Calculated properties

| Compound | Space group | Theory | Average volume per atom [Å³ per atom] |
|---|---|---|---|
| Hg₂Tl₄TeO | P2/m | PBEsol | 28.6 |